Computed values

r2SCAN on PBEsol geometries run on Rh (Fm-3m), interstitial N at the 1/2⟨110⟩ 60° dislocation, Burgers vector 1/2⟨110⟩, line along ⟨110⟩, glide plane (111), one defect per 8.0 Å of line (remark: this method missed its lab check in other metals) finished: binding energy to the dislocation (positive if they attract) = 1.18 eV
optB88-vdW on rev-vdW-DF2 geometries run on bare (-111) surface of the monoclinic polymorph of HfO₂, ordered monolayer of the carboxylic acid C11H5F17O2 (R-COOH → RCOO* + H*, R = 1H,1H,2H,2H-perfluorodecyl, H* on a surface anion), 2.29 molecules per nm², 1 per cell (remark: this kind of calculation missed its lab check; such changes were mostly too negative) finished: change in work function on coating (the step in the vacuum level, with no band bending) = -1.52 eV
PBEsol ΔSCF on r2SCAN+rVV10 geometries run on bare (110)-oriented tungsten surface, surface W atom (bonded to H and 10 W, and to C and Ga of the adsorbate; 0.1 Å above the adsorbate-free surface's top heavy atom) beside reacted GaMe3 (split into CH3Ga (on W) and 2 × CH3 (on W)), coverage 0.88 per nm² (remark: its lab check passed, but had no case like this; other products may be lower) finished: core-level W 4f7/2 binding energy (from the Fermi level, calibrated to one measured line) = 31.35 eV, core-level W 4f7/2 binding-energy shift (relative to the substrate's own line) = -0.04 eV
DLPNO-CCSD(T)/CBS//B3LYP-D4 plus ωB97M-V/SMD solvation with no outer waters and a literature proton hydration energy run on acid–base equilibrium [Sn(OH)₂(H₂O)₄]²⁺ ⇌ H⁺ + [Sn(OH)₃(H₂O)₃]⁺ in aqueous medium (remark: the same calculation in ωB97M-V/SMD missed its lab check; the method's mean absolute error on like measurements is 4.4 log units) finished: pKa at 25 °C = -5.8
RPBE//rev-vdW-DF2 run on H adlayer on the Al-terminated Al₃Ta(110) surface, 1.4 nm² cell (remark: not checked against measurements; lies above a mixture of thinner and denser layers in rev-vdW-DF2) finished: mean formation energy per adsorbate (4.3 per nm², against H2(g)) = 0.00 eV
LAK on r2SCAN geometries run on amorphous Ga-Zn oxide (Ga:Zn = 1:5), H atom (neighbours Zn at 1.68 Å (which has 3 O), Zn at 1.75 Å (3 O); nearest O at 2.90 and 2.93 Å) at an O vacancy holding one H (charge 0; as H on metal; the missing O was bonded to 1 Ga and 2 Zn; nearest metals Zn at 1.8 Å, Zn at 2.1 Å, Zn at 2.7 Å, Zn at 2.8 Å and Ga at 2.8 Å) (remark: not checked against measurements; a learned potential made the glass; the structure isn't a minimum in HSE06; this form is never the stable one in HSE06) finished: isotropic ¹H hyperfine coupling = 5.3 MHz, principal ¹H hyperfine value (smallest in size) = 4.2 MHz, principal ¹H hyperfine value (middle in size) = 4.9 MHz, principal ¹H hyperfine value (largest in size) = 6.8 MHz
r2SCAN+rVV10 run on polar orthorhombic (Pca21) HfO2 with In on 12.5% of the cation sites and compensating vacancies on 3.12% of the O sites, stress-free, one quasi-random Hf28In4O62 cell finished: density = 10.010 g/cm³, effective polar phonon frequency = 301 cm-1
PBEsol on r2SCAN+rVV10 geometries run on La in place of Hf at the 180° domain wall on (010) in polar orthorhombic (Pca21) Hf0.5Zr0.5O2, with the tetragonal pattern kept and the polar layers in register, cations ordered in planes that alternate along c, charge -1, defect at (0, 0, 0) of the non-polar parent's cell, one defect per 53 Å² of wall, wall moving with oxygen staying in its cation tetrahedron (remark: not checked against measurements) finished: barrier for the same area of wall without the defect = 0.127 eV
optB88-vdW//rev-vdW-DF2 run on reaction NiH(tmeda)Cl* + H* → Ni(tmeda)Cl* + H2* on Al/Ni-terminated NiAl(110), tmeda: tetramethylethylenediamine (remark: the same calculation in rev-vdW-DF2 missed its lab check; only an estimate, as no saddle converged; further bonds break past the saddle) finished: activation barrier from the separately adsorbed reactants = 1.10 eV
RPBE//r2SCAN+rVV10 run on clean Si(001) 2×1 surface, four-dimer cell, reaction Si2H6(g) → SiH3* + SiH3* (dissociative adsorption; the two halves go to facing atoms of two dimer rows) at whichever two nearby dimer atoms give the lowest path (bare Si and bare Si), 1.18 nm² cell (remark: not checked against measurements) finished: adsorption energy before reaction (negative if bound) = 0.14 eV, reaction energy (from the separated reactants to the product, at the best site found) = -1.77 eV
r2SCAN+rVV10 run on Pca2₁ HfO₂ with 3.12% Ba on cation sites, compensated by vacancies on 1.56% of O sites, (001) film at -3% biaxial strain, one quasi-random Hf31BaO63 cell, uniform polarization reversal with the polar and spacer layers swapping roles finished: mean travel of the anions relative to the cations = 0.585 Å, effective charge of an anion over its travel = -2.05 e
ωB97M-V/C-PCM//B3LYP-D4 run on the aqueous cleavage of the Ge-Ge bond of Ge(SiH3)2(OH)-GeH3 (a cluster model of SiGe) by HF2⁻, 3 further explicit waters, etchant at 1 mol/L, direct path with no adduct (remark: this method missed its lab check; ωB97M-V's barriers for Ge and SiGe are far above those from measured etch rates) finished: Gibbs energy barrier at 25 °C (largest rise from the reactants or any minimum reached first) = 137.0 kJ/mol, log10 of the Eyring rate per bond in s⁻¹ (25 °C, 1 mol/L of etchant) = -11.2
r2SCAN ΔSCF on r2SCAN+rVV10 geometries run on clean (0001) face of Al₂O₃ in the alpha phase, surface Al atom (bonded to 3 O, and to Cl of the adsorbate; 0.4 Å above the adsorbate-free surface's top heavy atom) beside reacted BCl3 (split into BCl2 (on Al and O) and Cl (on Al)), coverage 0.73 per nm² (remark: its lab check passed, but had no case like this; its calibration, in a metal, may not carry over; other products may be lower) finished: core-level Al 2p3/2 binding energy (from the vacuum level of the adsorbate-free surface, calibrated to one measured line) = 79.47 eV
PBE0-D3(BJ) run on gas-phase reaction BiFCl2 → BiCl2 + F (remark: not checked against measurements) finished: bond dissociation enthalpy at 298 K = 391.9 kJ/mol, reaction entropy at 298 K and 1 bar = 130 J/(mol K)
transition-state theory on r2SCAN-D4//PBE0-D3(BJ) run on gas-phase reaction SeH(NEt2) → SeH(NHEt) + C2H4 (remark: not checked against measurements) finished: log10 of the high-pressure rate constant in s⁻¹ (200 °C) = -13.6, log10 of the high-pressure rate constant in s⁻¹ (300 °C) = -8.8, log10 of the high-pressure rate constant in s⁻¹ (400 °C) = -5.4
rev-vdW-DF2 run on the reaction CH2N* → HCN* + H* on Si-terminated tetragonal WSi2(112) (remark: not checked against measurements; the surface itself rearranges) finished: reaction energy (each species adsorbed separately) = 0.19 eV